First-principles data

GaO in Immm, (010) surface, 4.0 Å film by r2SCAN+D3(BJ) => electron affinity 2.72 eV
CsClF2 in R-3m, neutral Cl vacancy, 32-atom cell by HSE06 => calculated widest gap near the Fermi level 5.571 eV, calculated gap between filled and empty levels 0.017 eV, net spin moment of the cell 1 μB, largest spin moment on one atom 0.419 μB
CuAl₅ in P6̄m2, #187, Cu_Al⁰ (site 2 of 3), calculated in a cell of 24 atoms by r2SCAN => density of states within about 0.4 eV of the Fermi level 0.374 states/eV per atom
Ba3Ga4Si2 in C2/m, neutral Si interstitial, 27-atom cell by LDA => density of states within about 0.4 eV of the Fermi level 0.457 states/eV per atom
L10 NiPt, Cd_Pt, dopant: Cd, 25% by LDA (remark: doubtful) => density of states within about 0.4 eV of the Fermi level 1.365 states/eV per atom, spin polarisation near the Fermi level -16.65 %, net spin moment of the cell 1.548 μB, largest spin moment on one atom 0.305 μB
InSbSe in Pm, #6 by r2SCAN+D3(BJ) => electron effective mass 0.36 electron masses
Sc₂InN₃ in Cmcm, #63 by PBEsol => volume 11.6 Å³ per atom
Ta₉AsTe₁₇ in Cm, #8 by rMS-RPBEl => density of states within about 0.4 eV of the Fermi level 0.388 states/eV per atom